DFT results

According to r2SCAN, an O atom (bonded to 3 Ga; 3.94 Å from the defect) at interstitial H (charge -1; as H on metal; nearest metals Ga at 1.6 Å, Ga at 1.8 Å, Ga at 2.8 Å, Ga at 2.9 Å and Ga at 3.0 Å) in glassy Ga₂O₃ (remark: such values missed their lab check; a learned potential made the glass; usually not the lowest form at this charge) has a ¹⁷O NMR quadrupolar coupling parameter C_Q of 6.44 MHz and an asymmetry parameter of the nuclear quadrupole interaction of 0.10.
At the rev-vdW-DF2 level, CH₃O/Ti₅Si₃(0001), Si/Ti-terminated surface (1.44 nm² cell) (remark: not checked against measurements) shows an adlayer energy of formation normalized per adsorbate, 6.9 adsorbates per nm², reference gases CH₄, H₂O and H₂ of -0.50 eV, an adlayer energy of formation normalized per adsorbate, 8.3 adsorbates per nm², reference gases CH₄, H₂O and H₂ of -0.35 eV and an adlayer energy of formation normalized per adsorbate, 9.0 adsorbates per nm², reference gases CH₄, H₂O and H₂ of -0.20 eV.
According to harmonic transition-state theory on optB88-vdW//rev-vdW-DF2, C–SiI₂ bond scission in cyclo[CH(SiI₂)CHCHCHCH]* giving (Cp)* + SiI₂* on Si/Ti-terminated C54-TiSi₂(131) (lattice axes a < b < c) (remark: the same calculation in rev-vdW-DF2 missed its lab check on barriers) has a log10(kf/s⁻¹) at 200 °C of 6.3, a log10(kf/s⁻¹) at 300 °C of 7.6, a log10(kf/s⁻¹) at 400 °C of 8.5 and a common logarithm of the rate constant of the back reaction in s⁻¹ per site, at 300 °C and unit coverages of 0.5.
According to r2SCAN+rVV10, the band of the rock of GeH3 bonded to Sn (2 modes per cell) at the reacting site after the step Ge2H6(g) → GeH3* + GeH3* (at the two atoms of one dimer (bare Si and bare Sn)) on otherwise H-covered Si(001)-2×1 (2.4 nm² cell) (remark: not checked against measurements; the product may have lower forms) has an infrared band strength per cell for out-of-plane polarisation of 0.1 km/mol.
According to LDA, the polar Pca2₁ phase of ZrO₂ with 6.25 cat.% Sc and 3.12 cat.% W (stress-free, one quasi-random Zr29Sc2WO64 cell, uniform polarization reversal with oxygen crossing the cation planes, through Pbcm) (remark: the same calculation in r2SCAN+rVV10 missed its lab check; real films switch at far lower fields) has an intrinsic Ec from the steepest slope of the path (forward) of 14.6 MV/cm and a homogeneous-switching coercive field from the path's steepest slope, backward of 14.6 MV/cm.
At the r2SCAN level, Co on Hf's site in HfSiO4 in I41/amd (net spin 4 μB at charge -1 and 3 μB at charge -2) (remark: a real capture probably passes through an excited state; from an extrapolated curve; such barriers missed their lab check, and real ones can be far lower) shows a classical activation energy for hole capture at charge -2, from the CC diagram of 0.59 eV.
According to rev-vdW-DF2, AlH(CH₃)₂ on the Al-terminated (110) surface of Al₃Ta precovered with 17.2 F/nm² (1.4 nm² cell) (remark: the surface itself rearranges; an adsorbed state may be short-lived; it may split as it lands; the layer has a lower arrangement that the search missed; may include a further rebuilding of the surface; the layer is metastable) has a net Bader charge of the adsorbate of 0.05 e, a ΔWF on adsorption of 0.44 eV and a highest harmonic vibrational frequency of the adsorbate of 2994 cm-1.
According to r2SCAN on r2SCAN+rVV10 geometries, a free-standing (100) film of 7 cation layers cut from rock salt (Fm-3m) MgO (3×3 cell, bare, doped with 1 Zn for Mg per 79 Å² cell, dopants in the outermost cation layer) (remark: not checked against measurements) has a solution energy (taking up wurtzite ZnO and giving off rock-salt MgO) of -0.002 eV per Zn and a change in vacuum-level offset upon doping (face nearer the dopants minus far face) of 0.07 eV.